{"formula": "alpha-Al₂O₃", "sg": "No. 167", "case": "Zn–H defect pair (Zn_Al–Hᵢ), total spin moment of 0 μB in the 0 charge state and 1 μB in the -1 charge state, with a metastable structure in the 0 charge state", "xc": "HISS", "remark": "one charge is never the lowest (negative U); such values missed their lab check", "relaxation energy in charge state 0, from the equilibrium geometry of charge state -1 [eV]": 4.57}
{"formula": "hydroxylated (001) surface of monoclinic ZrO₂, with bridging OH at 7.5 nm⁻²", "case": "etch step *Zr + *OH + HF(g) + H2O(g) → *Zr-F + H2O(g) + H2O(g) (HF turning OH into H2O, with H2O as the proton's relay), periodic slab with a lateral area of 1.07 nm²", "xc": "HSE06-D3(BJ)//r²SCAN+rVV10", "remark": "not checked against measurements; a better way to the gas may need less", "desorption energy E_des of both gas-phase products [eV]": 1.18}
{"formula": "acid-promoted Ti-O bond hydrolysis of Ti(OSiH₃)₂(OH)-OSiH₃ by H₃O⁺ in aqueous solution (cluster model of Ti silicate)", "case": "3 additional explicit water molecules, 1 M etchant, hydrolysis", "xc": "r²SCAN-D4/SMD//B3LYP-D4", "remark": "this method missed its lab check; the metal has fewer neighbors than in many solids, so may react far more easily than its film; the metal may hold too few waters; ωB97M-V's barriers on metals are below measured ones; forms with a further bridge, which can be much lower, were left out", "Gibbs free energy of activation ΔG‡ at 25 °C for the greatest climb from the reactants or any previously reached minimum [kJ mol⁻¹]": 54.9, "log10 of the Eyring rate constant per bond (s⁻¹) at 25 °C and 1 M etchant": 3.2}
{"formula": "Ta₃N₅", "sg": "No. 63", "case": "Re on the Ta site, Wyckoff position 8f, coordinated by 6 N at 2.09 Å on average", "xc": "r²SCAN with HSE06 band edges", "remark": "a charge may not be stable", "lowest stable defect charge state [e]": -2}
{"formula": "Cl-covered Ru(101̄0) (6.5 Cl atoms per nm² on the terrace)", "case": "etch step *RuO2 + *Cl → RuO2Cl(g) (the Ru is an adatom, and takes Cl from the terrace), lateral cell area of 0.92 nm²", "xc": "r²SCAN+rVV10", "remark": "not checked against measurements; its electronic state is in doubt; r2SCAN+rVV10's magnetism here may be an artefact; the open-shell product is less sure", "overall barrier height with desorption, max(E_j − E_i) for state j after state i [eV]": 5.74}
{"formula": "β-Ga₂O₃", "case": "Zn–Li defect pair (Zn_Ga–Liᵢ), most stable geometry for each charge state", "xc": "HSE06", "remark": "the supercell may bias an open shell's anisotropy; not checked against measurements", "lowest eigenvalue of the elastic dipole tensor in charge state +1, with the Fermi level at the VBM (positive for lattice expansion) [eV]": 1.2, "intermediate principal double-force moment of the defect (elastic dipole, positive = expansive), charge +1, Fermi level at the top of the valence band [eV]": 8.8, "largest principal value of the elastic dipole tensor in charge state +1 with the Fermi level at the VBM (positive for lattice expansion) [eV]": 16.8}
{"formula": "sphalerite-type CdTe", "case": "Nb on the Cd site, atoms exchanged with reservoirs of the pure elements", "xc": "HSE06", "remark": "a hybrid suits this metal reservoir poorly; not checked against measurements", "formation energy (E_F = E_g/2) [eV]": 1.53, "favored charge state for the Fermi level at the gap center [e]": 1, "defect formation energy of the +2 charge state for E_F at the valence band edge [eV]": 0.69, "defect formation energy of the +1 charge state for E_F at the valence band edge [eV]": 0.74, "defect formation energy of the 0 charge state for E_F at the valence band edge [eV]": 2.25}
{"formula": "beryllium- and hafnium-codoped wurtzite GaN, with 12.5% and 12.5% of cation sites occupied, respectively", "case": "no applied stress, one quasirandom Ga₃₆Be₆Hf₆N₄₈ supercell, single-domain homogeneous reversal by way of the h-BN-type structure", "xc": "r²SCAN", "remark": "not checked against measurements", "polarization switching barrier [meV per formula unit]": 329.9, "reaction energy of polarization switching, E_final − E_initial, without dopant rearrangement [meV per formula unit]": -1.0, "spontaneous polarization P_s (half the switched charge along c) [μC cm⁻²]": 126.7}
{"formula": "surface reaction MoO₂Br₂* → MoO₂Br* + Br* over Si-terminated Mo₃Si(110) with a preadsorbed Br density of 7.4 per nm²", "case": "simulation cell of 1.35 nm² in the surface plane", "xc": "harmonic transition-state theory on r²SCAN+rVV10//rev-vdW-DF2", "remark": "the same calculation in rev-vdW-DF2 missed its lab check on clean surfaces' barriers; only an estimate, as no saddle converged; may be too fast, as any rise to the separated fragments isn't counted", "log10 of the forward rate constant in s⁻¹ at 200 °C": -4.4, "log10 of the forward rate constant in s⁻¹ at 300 °C": -1.9, "log10 of the forward rate constant in s⁻¹ at 400 °C": -0.1, "common logarithm of the reaction probability per surface collision from the gas phase at 300 °C, layer blocking not included": -15.4}
{"formula": "CH₂CHC_ads → CHCHC_ads + H_ads on aluminum-terminated Ni₂Al₃(101̄1)", "xc": "optB88-vdW//rev-vdW-DF2", "remark": "not checked against measurements", "ΔE_r (each adsorbed species calculated separately) [eV]": -0.06}
{"formula": "B atom occupying an Ta site in amorphous Ta₅₀C₂₅N₂₅", "case": "site-averaged", "xc": "r²SCAN", "remark": "a learned potential made the glass", "Bader charge of B [e]": 1.17, "volume enclosed by the zero-flux surfaces around B [Å^3]": 5.2, "local moment on the B atom [μB]": 0, "nearest-neighbour distance from B [Å]": 1.54}
{"formula": "α-cristobalite SiO₂(101) surface with 4.9 single silanol groups per nm²", "case": "band of the O-H stretch of weakly hydrogen-bonded OH bonded to Hf and Si (one mode per cell) at the reacting site after the step Si-O-H* + HfCl4 → Si-O-HfCl3* + HCl (earlier: SiCl4 binds at O-H and loses Cl as HCl, then H2O replaces the grafted group's Cl with OH, releasing HCl (three times)), lateral cell size 1.6 nm²", "xc": "rev-vdW-DF2", "remark": "not checked against measurements; the product may have lower forms", "infrared intensity per cell for polarization perpendicular to the surface [km/mol]": 71}
{"formula": "aqueous cleavage of the Si-O bond of Si(CH(CH3)2)(OH)2-OSiH3 (a cluster model of a low-k film or a silane's monolayer) by water (helped by H3PO4)", "case": "explicit solvation by 3 further H2O, 1 mol dm⁻³ etchant, by an associative mechanism", "xc": "ωB97M-V/C-PCM//B3LYP-D4", "remark": "this method missed its lab check", "free energy of the product complex with respect to the isolated reactants at 25 °C [kJ mol⁻¹]": 36.1}
{"formula": "bare W(110)", "case": "C atom (bonded to H and 2 C, and to W of the surface; one of 2 alike) of intact adsorbed Pt(MeCp)Me3, coverage 0.88 per nm²", "xc": "r²SCAN ΔSCF on r²SCAN+rVV10 geometries", "remark": "not checked against measurements; partly dissociated, with a bond stretched by over 18%; at best metastable, as a reacted form is lower", "core-level C 1s binding-energy shift (relative to C bonded to H, 2 C and Pt in gaseous Pt(MeCp)Me3, C-C 1.43 Å, C-Pt 2.33 Å, after adding the adsorbate-free surface's work function) [eV]": -1.44, "initial-state part of the C 1s shift (relative to C bonded to H, 2 C and Pt in gaseous Pt(MeCp)Me3, C-C 1.43 Å, C-Pt 2.33 Å, after adding the adsorbate-free surface's work function) [eV]": 0.98, "final-state (screening) part of the C 1s shift (relative to C bonded to H, 2 C and Pt in gaseous Pt(MeCp)Me3, C-C 1.43 Å, C-Pt 2.33 Å, after adding the adsorbate-free surface's work function) [eV]": -2.42}
{"formula": "4H-SiC", "sg": "P63mc", "case": "B on Si's site next to Mg on Si's site, in its lowest form at each charge", "xc": "HSE06", "remark": "the spin is unsure; not checked against measurements", "relaxation volume in charge state -1 with the Fermi level at the valence band maximum [Å^3]": 0.9, "defect relaxation volume in charge state -1 at E_F = E_CBM [Å^3]": 0.6, "∂E^f/∂ε_biax, (001) plane, tensile ε > 0, q = -1, E_F = VBM [meV/%]": 39, "rate of change of the formation energy with uniaxial-stress tensile strain along [100], q = -1, Fermi energy at the valence band edge, lowest value over orientations [meV/%]": 4, "strain coefficient of the formation energy (tension positive) for uniaxial loading along [100] with free lateral relaxation, most positive over orientations, charge -1, Fermi level at E_V [meV/%]": 36}
{"formula": "β-Si3N4(0001) with 6.0 NH2 and 6.0 NH per nm²", "case": "band of the Si-N stretch of NH2 bonded to Si (mixed with the motion of the slab's own bonds; 9 modes per cell), 1.5 nm² cell", "xc": "rev-vdW-DF2", "remark": "not checked against measurements", "infrared intensity per cell for polarization perpendicular to the surface [km/mol]": 170}
{"formula": "zincblende ZnSe", "sg": "No. 216", "case": "Al–Li defect pair (Al_Zn–Li_Zn), charge 0, Cs symmetry, atom: the defect's Al, with 4 Se as neighbours", "xc": "r²SCAN", "single-atom spring constant k_max along the stiffest direction with all other atoms clamped [eV/Å²]": 11.5, "middle eigenvalue of the on-site force-constant matrix with all other atoms held fixed [eV/Å²]": 10.0, "on-site force constant along the softest direction (all other atoms fixed) [eV/Å²]": 9.86}
{"formula": "amorphous In-Ga oxide (In:Ga = 1:5)", "case": "11 O atoms (those within 4 Å of the defect) at an O vacancy holding one H (charge -1; as H on metal; the missing O was bonded to 3 Ga; nearest metals Ga at 1.9 Å, Ga at 2.1 Å, Ga at 2.2 Å, Ga at 3.2 Å and Ga at 3.3 Å)", "xc": "r²SCAN", "remark": "not checked against measurements; a learned potential made the glass; metals trap two of the electrons, and in HSE06 such forms are almost never as stable as charge +1; without the cell's charged background, about 0.2 eV higher per unit of positive charge", "average defect-induced change in the initial-state O 1s binding energy of the same atoms [eV]": -0.07}
{"formula": "the aqueous oxidation of the Si-Si bond of SiH(OSiH3)2-SiH3 (a cluster model of silicon's native oxide) by H2O2 with F⁻", "case": "3 further explicit waters, etchant at 1 mol/L, its parts already together, multistep oxidation", "xc": "ωB97M-V/SMD//B3LYP-D4", "remark": "this method missed its lab check", "complexation free energy at 25 °C (reactant complex minus separated reactants) [kJ mol⁻¹]": 32.4, "activation free energy ΔG‡ from the isolated reactants to TS1 at 25 °C (H transfer with formation of the Si-O bond) [kJ mol⁻¹]": 44.4, "Gibbs free energy of the intermediate (adduct) relative to the separated reactants at 25 °C [kJ mol⁻¹]": 36.5, "TS2 free energy at 25 °C referenced to infinitely separated reactants (Si-O bond making, Si-Si and O-O bond breaking) [kJ mol⁻¹]": 73.4, "free energy of the product complex with respect to the isolated reactants at 25 °C [kJ mol⁻¹]": -515.4}
{"formula": "gas-phase silylation SiH(N(CH3)2)3 + Si2H6 → CH3N(CH3)SiH(SiH3)N(CH3)CH3 + SiH3N(CH3)2", "xc": "PBE0-D3(BJ)//ωB97X-D3(BJ)", "remark": "not checked against measurements", "heat of reaction ΔH at 298 K [kJ mol⁻¹]": 32.9}
{"formula": "ZnEt2 adsorbed on Pt(111), with a quarter layer of O in fcc hollows (2×2)", "case": "associative (non-dissociative) adsorption at 0.94 nm⁻²", "xc": "rev-vdW-DF2", "remark": "not checked against measurements; at best metastable, as a reacted form is lower in r2SCAN+rVV10", "adsorption energy, negative when adsorption is favourable [eV]": -0.90}
{"formula": "bimolecular gas-phase exchange HfF₄ + SiCl(CH₃)₃ → HfClF₃ + SiF(CH₃)₃", "xc": "ωB97X-D3(BJ)", "r(Hf–F) of the reacting bond in the first reactant [Å]": 1.90, "BO_Mayer(Hf–F) of the reacting bond in reactant 1": 0.98, "Hirshfeld charge of Hf in the first reactant [e]": 1.07, "internuclear distance of the reacting Si–Cl bond in the second reactant [Å]": 2.08, "Mayer bond order in reactant 2 of the Si–Cl bond involved in the reaction": 1.09, "Hirshfeld charge on Si in the second reactant [e]": 0.39}
{"formula": "clean (111) surface of copper", "case": "one impact of a neutral 25 eV Kr atom, launched straight down at a 0 K slab, toward a spot 0.1 Å from the highest Cu atom, on a line 0.10 Å from a top Cu and 1.36 Å from another Cu 2.1 Å below the top, depths counted down from the highest host atom, negative values lying above it", "xc": "r²SCAN molecular dynamics", "remark": "one trajectory, not a mean", "instantaneous penetration depth of the projectile at 1.3 fs [Å]": -4.10, "instantaneous penetration depth of the projectile at 9.8 fs [Å]": -3.45, "instantaneous penetration depth of the projectile at 18.4 fs [Å]": -2.80, "instantaneous penetration depth of the projectile at 27.1 fs [Å]": -2.15, "instantaneous penetration depth of the projectile at 36.4 fs [Å]": -1.52, "instantaneous penetration depth of the projectile at 38.7 fs [Å]": -1.40}
{"formula": "Si₅₂N₅₆H₁₆ model of Si-rich a-SiN:H with 13% hydrogen content", "case": "reaction Si-H + H2 → Si-H + H2 of one molecule with one Si-H bond, one site selected as typical, initial bond length 1.48 Å, attacked Si linked to 1 H and 3 N, leaving-group H to 1 Si", "xc": "r²SCAN+rVV10", "remark": "the glass is a bond-switching model; an exchange, so it measures only a rearrangement of the glass", "ZPE correction to the reaction energy (relative to the free gas and the empty glass, by-product removed to the gas phase) [eV]": 0.00}